Simulation summary

Experiment gives As2SeTe2 (amorphous) an optical gap of 0.83 eV (298 K, photon energy where absorption coefficient is about 8 cm-1, optical transmission). We ran MS2 on As$_{2}$SeTe$_{2}$ (R$\bar{3}$m, #166) and found that its computed bandgap is 0.30 eV.